{"compound": "BaMgAu", "system": "(101)-oriented film, roughly 12 angstroms thick, using the ordered phase's crystallographic axes, outermost gold atoms replaced by silicon", "method": "r2SCAN meta-GGA", "work function [eV]": 3.43}
{"compound": "RbBeI3", "space_group": "C2/m", "system": "(001) surface, 12.0 Å film", "method": "r2SCAN meta-GGA", "CBM depth below vacuum [eV]": 1.27}
{"compound": "ordered Sc0.4In0.4Al0.2N", "space_group": "R-3m, no. 166", "system": "neutral missing In atom, calculated in a cell of 40 atoms", "method": "DFT (PBEsol)", "remark": "doubtful", "total spin magnetic moment of the cell [μ_B]": 0.281, "largest atomic spin magnetic moment [μ_B]": 0.123}
{"compound": "Nb2RhAu2", "space_group": "Immm, no. 71", "system": "(110) slab, 9.3 Å thin film", "method": "r2SCAN meta-GGA", "E_surf [J/m²]": 1.71}
{"compound": "Zr3Rh2PdAl3", "space_group": "P-62m, no. 189", "method": "MS-PBEl", "cell volume per atom [Å³ per atom]": 17.3}
{"compound": "H3CdSBr3", "space_group": "P1, no. 1", "method": "MACE-MPA-0+D3(BJ) (machine-learned potential)", "cell volume per atom [Å³ per atom]": 23.7}
{"compound": "ZnGa2Se4", "space_group": "Fd-3m, no. 227", "method": "DFT (PBEsol)", "formation energy [eV atom⁻¹]": -0.50}
{"compound": "Co2FeSi", "space_group": "Fm-3m, no. 225", "system": "Al-on-Co substitution, 1 of 16 replaced", "method": "DFT (PBEsol)", "substitutional energy [eV]": 1.25}
{"compound": "Al5N3O3", "space_group": "Pmm2, no. 25", "system": "P-on-O substitution (2-fold site), 1 of 12 replaced", "method": "DD-r2SCANH", "calculated widest gap in the density of states around EF [eV]": 3.975, "calculated electronic gap between occupied and empty levels [eV]": 3.975, "total spin magnetic moment of the cell [μ_B]": 1, "largest atomic spin magnetic moment [μ_B]": 0.369}
{"compound": "WAl5", "space_group": "P6322", "system": "Nb substituting for Al (site 3 of 3), 1 in 30", "method": "PET-OMat-S (machine-learned potential)", "substitutional energy [eV]": 0.44}
{"compound": "Ca3Al2O6", "space_group": "I4/mmm, no. 139", "system": "(101) slab, 7.2 Å thin film", "method": "DFT-LDA", "ionisation energy [eV]": 5.40}
{"compound": "K3TiTa2O9", "space_group": "P-3m1, no. 164", "system": "neutral missing O atom (next to 1 Ta and 1 Ti), vs. pure elements, 30 atoms/cell", "method": "r2SCAN meta-GGA", "remark": "doubtful", "formation enthalpy [eV]": -0.11}
{"compound": "PtGeTe", "space_group": "Pca21, no. 29", "system": "(010) slab, 18.9 Å thin film", "method": "r2SCAN meta-GGA", "E_surf [J/m²]": 0.61}
{"compound": "AgS2", "space_group": "Pa-3, no. 205", "system": "neutral missing Ag atom, S-rich limit, 24-atom supercell", "method": "MACE-MPA-0 (machine-learned potential)", "formation enthalpy [eV]": 0.69}
{"compound": "Sr6N2OF3", "space_group": "C2/m", "method": "DFT (PBEsol)", "cell parameter a [Å]": 6.421, "b [Å]": 11.14, "c lattice constant [Å]": 6.458, "crystal density [g/cm³]": 4.772, "⟨dNN⟩ [Å]": 2.571, "angle β between the conventional lattice vectors a and c [°]": 109.3}
{"compound": "P4N6O", "space_group": "Pnnm, no. 58", "system": "(010) slab, 10.3 Å thin film", "method": "r2SCAN+D3(BJ)-ATM", "CBM depth below vacuum [eV]": 4.14}
{"compound": "HfWS4", "space_group": "P21, no. 4", "method": "DFT (PBEsol)", "closest atom–atom distance [Å]": 2.391}
{"compound": "V5SeS3", "space_group": "Cm, no. 8", "method": "MACE-MPA-0 (machine-learned potential)", "cell volume per atom [Å³ per atom]": 14.5}
{"compound": "NbFeGe", "space_group": "Pnma, no. 62", "system": "(010) slab, 9.5 Å thin film", "method": "DFT (PBEsol)", "E_surf [J/m²]": 2.49}
{"compound": "PdAu9Ag2", "space_group": "P4/mmm, no. 123", "system": "neutral missing Ag atom, vs. pure elements, 24 atoms/cell", "method": "DFT-LDA", "remark": "doubtful: it includes the strain energy of another functional's geometry", "formation enthalpy [eV]": 1.67}
{"compound": "MgGa3", "space_group": "Pm-3m, no. 221", "system": "Pb-on-Ga substitution, 1 of 24 replaced", "method": "HSE12s", "remark": "doubtful: the cells may differ in a second way, such as a distortion that only some of them made, so their differences needn't come from the stated change", "average DOS within approximately ±0.4 eV of the Fermi level [states/eV per atom]": 0.339}
{"compound": "Hf3ZrBi2As2", "space_group": "P3m1", "method": "DFT (PBEsol)", "formation energy [eV atom⁻¹]": -0.73}
{"compound": "Y2Ir4Ge3Si", "space_group": "P-4m2", "system": "neutral Ir vacancy (site 1 of 3), 30-atom cell, from the pure elements", "method": "PET-MAD-S 1.6 (machine-learned potential)", "formation enthalpy [eV]": 1.44}
{"compound": "LiAlSi2O6", "space_group": "C222, no. 21", "system": "neutral interstitial Al, calculated in a cell of 40 atoms", "method": "r2SCAN+D3(BJ)-ATM", "total spin magnetic moment of the cell [μ_B]": 1, "largest atomic spin magnetic moment [μ_B]": 0.057}